DFT results

| Formula | Space group | System | Functional | Remark | Result |
|---|---|---|---|---|---|
| an isolated pair of neutral Ca and Ru atoms | - | lowest electronic state found, relative to the separate atoms | scalar-relativistic LDA | not checked against measurements | interaction energy (1.2 Å apart) 36.87 eV; interaction energy (1.3 Å apart) 20.72 eV; interaction energy (1.4 Å apart) 10.51 eV; interaction energy (1.5 Å apart) 4.237 eV; interaction energy (1.6 Å apart) 0.581 eV; interaction energy (1.8 Å apart) -2.236 eV |
| tetragonal (P42/nmc) Hf0.5Zr0.5O2 with Sr on 3.12% of the cation sites and compensating vacancies on 1.56% of the O sites | - | stress-free, one quasi-random Zr16Hf15SrO63 cell | r²SCAN+rVV10 | the tetragonal cell is distorted, and is tetragonal only on average | mean Bader charge of Sr 1.60 e; mean Bader charge of Hf 2.73 e; mean Bader charge of Zr 2.69 e; mean Bader charge of O -1.36 e |
| interstitial Ge in amorphous InGaZnO4 | - | charge state q = +4, lowest-energy site per supercell, averaged over supercells | DFT-r2SCAN | a learned potential made the glass | Bader charge of Ge 2.50 e; net spin moment 0 μB |
| bare (110) face of NiAl | - | Cl atom (in CH3Cl2Si; bonded to Si; one of 2 alike) of reacted SiMeCl3 (split into CH3Cl2Si (on Ni) and Cl (on Al and Ni)), surface coverage 1.08 nm⁻² | r²SCAN ΔSCF on r²SCAN+rVV10 geometries | its lab check passed, but had no case like this; other products may be lower | core-level Cl 2p3/2 binding energy (from the Fermi level, calibrated to one measured line) 199.17 eV |
| quartz (SiO2) | P3_221 | defect pair of an As-for-Si substitution and a F-for-O substitution, lowest-energy structure taken separately for each charge | DFT-HSE06 | not checked against measurements | change in formation energy at a hydrostatic volume change of -1.5% (charge 0) 80 meV; change in formation energy at a hydrostatic volume change of +1.5% (charge 0) -73 meV; change in formation energy at -2% biaxial strain in the (001) plane (charge 0) 219 meV; change in formation energy at +2% biaxial strain in the (001) plane (charge 0) -181 meV; change in formation energy at -1% strain under uniaxial stress along [100] in the most favourable orientation (charge 0) 26 meV; change in formation energy at +1% strain under uniaxial stress along [100] in the most favourable orientation (charge 0) -60 meV |
| reaction CH* → C* + H* on Si-terminated TiSi(210) (axes b < c < a) | - | - | harmonic transition-state theory on r²SCAN+rVV10//rev-vdW-DF2 | the same calculation in rev-vdW-DF2 missed its lab check on barriers | log10 of the forward rate constant in s⁻¹ (200 °C) -2.7; log10 of the forward rate constant in s⁻¹ (300 °C) 0.0; log10 of the forward rate constant in s⁻¹ (400 °C) 2.0 |
| fluorinated m-HfO2(-111) with 18.3 F/nm² | - | ligand transfer F* + HI → I* + HF, which hands I to a top Hf atom (originally bonded to 5 F and 3 O), cell area 1.31 nm² | rev-vdW-DF2//r²SCAN+rVV10 | r2SCAN+rVV10 missed its lab check on barriers; a lower path may exist; the starting site has a lower form; the surface is metastable, as it has a lower form | activation barrier (from the adsorbed state) 1.06 eV; transition-state energy (relative to the separated reactants) 0.79 eV; reverse barrier (from the adsorbed products) 0.36 eV; overall barrier (largest rise from any state to a later one, desorption included) 1.06 eV |
| gas-phase silylation Ti(N(CH3)2)2Cl2 + SiH4 → Ti(N(CH3)2)(SiH3)Cl2 + HN(CH3)2 | - | - | PBE0-D3(BJ)//ωB97X-D3(BJ) | not checked against measurements | reaction enthalpy at 298 K 106.6 kJ/mol |
| the reaction CHCHC(O)CHCC* + O* → CCHC(O)CHCC* + OH* on Rh(211) | - | - | r²SCAN+rVV10//rev-vdW-DF2 | the same calculation in rev-vdW-DF2 missed its lab check; the slab's lower magnetic state isn't used | activation barrier from the separately adsorbed reactants 1.34 eV |
| Ga2O3 in the amorphous state | - | one He atom | r²SCAN+rVV10 | not checked against measurements; a learned potential made the glass | barrier to permeation (highest point of the easiest path through the glass, relative to the free gas, median over 5 cells) 1.39 eV; barrier to permeation with zero-point energy (highest point of the easiest path through the glass, relative to the free gas, median over 5 cells) 1.47 eV; barrier to diffusion (highest point of the easiest path through the glass, relative to the lowest site, median over 5 cells) 1.31 eV; barrier to diffusion with zero-point energy (highest point of the easiest path through the glass, relative to the lowest site, median over 5 cells) 1.34 eV |
| Bi2Ir2O7 | Fd-3m | r2SCAN structure | DFT-r2SCAN | - | product ρλ of resistivity and mean free path (constant mean free path) 22.6 ×10⁻¹⁶ Ω m² |
| amorphous indium gallium zinc oxide with an atomic ratio of In:Ga:Zn = 1:3:2 | - | O atom (neighbours Ga at 1.87 Å (which has 4 O), Zn at 2.00 Å (5 O), In at 2.12 Å (5 O)), quenched structure 1, no defects, broadening of 1 eV, energy axis shifted so the ZnO peak matches experiment | LAK with a full core hole on r²SCAN geometries | such values missed their lab check; a learned potential made the glass | onset of the O K-edge absorption (where the cross-section reaches 0.25 Mb) 531.56 eV; centroid of the O K-edge absorption (over 528 to 548 eV) 538.71 eV; peak energy of the O K-edge absorption (1st of 3 peaks) 533.1 eV; peak energy of the O K-edge absorption (2nd of 3 peaks) 537.9 eV; peak energy of the O K-edge absorption (3rd of 3 peaks) 540.3 eV |
| hydroxylated α-Al2O3(0001), with 15.3 bridging OH per nm² | - | reaction (O)2AlEt* + H2O → (O)2Al(OH)* + C2H6 (co-reactant's ligand exchange; following O-H* + AlEt3 → O-AlEt2* + C2H6 and then O-H* + O-AlEt2* → (O)2AlEt* + C2H6; the grafted Al is bonded to one Al, two O and one OH of the surface), 1.37 nm² cell | HSE06-D3(BJ)//r²SCAN+rVV10 | not checked against measurements | adsorption energy before reaction (negative if bound) -0.66 eV; reaction energy (from the separated reactants to the separated products) -0.92 eV; reaction energy (from the separated reactants to the separated products, at the best site found) -1.35 eV; reaction energy (from the separated reactants to the adsorbed products, before desorption) -1.24 eV; desorption energy of the gaseous product 0.31 eV |
| C | Fd-3m | substitutional Ca dopant | G0W0 from r²SCAN + r²SCAN relaxation energies | not converged with the cell's size; the host's gap may be too narrow; not checked against measurements | transition level above valence band (-1/-2) 4.31 eV |
| amorphous Si3N4 with 4.3 NH2 and 4.3 NH per nm² | - | MoCl5 adsorbed on a full inhibitor layer of methanesulfonic acid (bound by MeSO3H + NH2* → CH3SO3* + NH3; 3.4 per nm²), 1.16 nm² cell, gas at 10 Pa | transition-state theory on optB88-vdW//r²SCAN+rVV10 | not checked against measurements; one patch of a glass that a learned potential made; the slab has a lower form; with estimated vibrations | log10 of the equilibrium fractional coverage by the intact molecule, ignoring reactions (400 °C) -8.7 |
| substitutional Na on the Ta site in amorphous Ta4N5 | - | arithmetic mean over sites | RPBE on r²SCAN geometries | not checked against measurements; a learned potential made the glass; only 1 site gave a value; sites were chosen for an easy hop of the host's atom | binding energy to a neighbouring Ta vacancy (positive if they attract) -0.64 eV; barrier to hop into a neighbouring Ta vacancy 0.87 eV; activation energy of the vacancy hop relative to Ta's own (barrier difference less binding) 0.23 eV |
| SiMe3(OEt) adsorbed on bare TiN(100) | - | adsorbed as the whole molecule, 0.86 per square nanometre | vdW-DF2 | the same calculation in r2SCAN+rVV10 missed its lab check | adsorption energy (negative if bound) -0.74 eV |
| SiCl4 on the bare (110) surface of rutile TiO2 | - | adsorbed as the whole molecule, 0.87 per square nanometre | r²SCAN+rVV10 | at best metastable, as a reacted form is lower in r2SCAN+rVV10 | shortest bond from adsorbate Cl to surface Ti 2.95 Å; largest change in Si-Cl bond length on adsorption -0.022 Å |
| gaseous TaF4(NCO)⁺ | - | doublet, cation of: tetrafluoro(isocyanato)tantalum | ωB97X-D3(BJ) | - | largest F-Ta-N angle 176 degrees |
| adsorbed CH3C(CH3)NH on Mo(321) | - | - | RPBE//rev-vdW-DF2 | the same calculation in rev-vdW-DF2 missed its lab check on binding energies | harmonic free energy of adsorption at 10 Pa (200 °C) -0.08 eV; harmonic free energy of adsorption at 10 Pa (300 °C) 0.20 eV; harmonic free energy of adsorption at 10 Pa (400 °C) 0.47 eV |
| otherwise clean Si0.5Ge0.5(001)-(2×1) coherently strained to Si (−2.0% strain) | - | reaction Si2H5* → SiH(SiH3)* + H* (decomposition of an adsorbed fragment; the group's H moves to a surface Si atom that is three or more bonds from its site, and its Si atom bonds to a surface Si atom that is bonded to its site) at the two atoms of one dimer (Si-Si2H5 and Si-H), surface supercell of 2.36 nm² | r²SCAN+rVV10 | this method missed its lab check on barriers; a lower path may exist; a spin crossing wasn't calculated; a structure isn't fully relaxed; one random arrangement of the alloy | activation barrier 1.14 eV; reverse barrier 0.84 eV; overall barrier (largest rise from any state to a later one) 1.14 eV |
| hydroxylated wurtzite ZnO(0001) surface with 5.6 OH per nm² in bridge sites | - | C atom (in CH3; bonded to 3 H, and to Zn of the surface) of reacted InMe3 (split into C2H6In (on O) and CH3 (on Zn)), surface coverage 0.92 nm⁻² | HSE06 ΔSCF on r²SCAN+rVV10 geometries | not checked against measurements; the slab has an unscreened polarization field; other products may be lower | core-level C 1s binding-energy shift (relative to C bonded to 3 H and In in gaseous InMe3) -3.32 eV |
| CuAl2 | I4/mcm | free-standing 1.84 nm thick (110) film, 17 atomic layers, both faces Al-terminated and cut 1.35 Å above the next Al layer, with 4.9 H atoms/nm² adsorbed in an ordered layer on the top face | RPBE on rescaled r²SCAN geometries | - | density of states at the Fermi level (per atom of the conductor) 0.384 states/(eV atom) |
| gaseous Pd(PF3) | - | name: (trifluorophosphine)palladium | ωB97X-D3(BJ) | - | zero-point energy 0.277 eV; lowest harmonic wavenumber 156 cm-1; highest harmonic wavenumber 898 cm-1 |
| Ta(NH)I2(ads) → Ta(NH)I(ads) + I(ads) on ε-TaN(10-11) (N termination) | - | - | RPBE//rev-vdW-DF2 | - | activation barrier from the adsorbed reactant 0.51 eV |
| fluorine incorporated in place of oxygen in an amorphous oxide of In, Ga and Zn in the atomic ratio 1:2:1 | - | Ga–O bond distances of 1.82, 1.85 and 2.09 Å at this oxygen site before the defect is introduced | HISS | a learned potential made the glass; not checked against measurements; one site in one model; the ion has left its site, so it's more like an interstitial near a neutral vacancy | transition level below conduction band (+1/-1) 0.04 eV |
| Si | Fd-3m | Ga on Si's site at the Frank partial of interstitial type, Burgers vector 1/3⟨111⟩, line along ⟨110⟩, fault plane (111), core structure: 5/7 ring, with every atom fourfold, one defect per 15.4 Å of line | DFT-r2SCAN | this method missed its lab check | binding energy to the dislocation (positive if they attract, charge -1) 0.48 eV |
| melt-quenched amorphous InGaZnO4 (quench rate 3 K/ps) | - | In atom (bonded to 6 O; 3.75 Å from the defect) at interstitial H (charge -1; as H on metal; nearest metals Zn at 1.7 Å, Zn at 1.9 Å, In at 2.2 Å, Ga at 2.7 Å and Ga at 3.1 Å) | LAK on r²SCAN geometries | such values missed their lab check, which had only other elements; a learned potential made the glass; usually not the lowest form at this charge; includes a lasting rearrangement of the glass | quadrupole coupling C_Q of ¹¹⁵In 158 MHz |
| amorphous InGaO_x (In/Ga = 2/1) | - | O atom (bonded to 2 In and 2 Ga; 3.67 Å from the defect) at an O vacancy holding two H (charge +2; as one H on metal and a hydroxyl; the missing O was bonded to 3 In and 1 Ga; nearest metals In at 2.1 Å, Ga at 2.1 Å, In at 2.4 Å, In at 2.6 Å and In at 3.3 Å) | HSE06 on r²SCAN geometries | such values missed their lab check; a learned potential made the glass | quadrupole coupling C_Q of ¹⁷O -1.80 MHz |
| 180° ferroelectric domain wall lying in the (11-20) plane of wurtzite BeO | - | a-plane (armchair) inversion domain boundary, -4% basal-plane biaxial strain | r²SCAN+rVV10 | not checked against measurements; small changes of the gap are unreliable | computed band gap (of a single domain, on the supercell's k-mesh) 9.0 eV; computed band gap (with the walls, on the supercell's k-mesh) 9.1 eV; valence band edge relative to a single domain's -0.05 eV; conduction band edge relative to a single domain's 0.02 eV |
| bond scission of adsorbed SiH3SiH that gives SiH3* and SiH* on the Si-terminated (110) surface of Mo3Si | - | - | RPBE//rev-vdW-DF2 | an adsorbate has partly split | activation barrier from the adsorbed reactant 0.47 eV |
| freestanding ZrO2 membrane with (101) faces and 8 cation layers, derived from the polar oIII polymorph (Pca2_1) | - | polar c axis, coverage of 5 H2O per 37 Å² on each face | LDA on r²SCAN+rVV10 geometries | not checked against measurements; includes the effect of the field from its faces' net charge; it may have no barrier to the lower form; only metastable | excess energy per surface area (mean of both faces, relative to the crystal and free H2O at 0 K) -1.192 J/m²; energy relative to the bulk monoclinic (P21/c) phase and free H2O at 0 K -304.7 meV per cation |